DFT results

Al2AsP in P-4m2, phosphorus-on-aluminum antisite; r2SCAN with HSE06 band edges; emission FWHM at 300 K for electron capture in charge state +2: 0.28 eV
beta-gallium(III) oxide in C2/m, zinc–titanium complex (Zn(Ga)–Ti(Ga)); HSE06; binding energy of the complex for Fermi level at the host's own trapped hole's level (positive = bound): -0.12 eV; binding energy of the complex for EF at midgap (positive = bound): 0.62 eV; binding energy of the complex for EF at the CBM (positive = bound): 0.06 eV; binding energy of the complex for neutral defects (positive = bound): 3.16 eV
type-II clathrate germanium, interstitial copper; r2SCAN with HSE06 band edges; donor level (0/+) above Ev: 1.40 eV; donor level (0/+) below Ec: 0.02 eV
Sr2Mg12Zn7 in P-6, neutral Mg vacancy, site 3j at 0.39 0.21 0, Mg-rich; r²SCAN (remark: ends as Zn on Mg's site beside a vacancy of Zn); formation energy before relaxation: 1.15 eV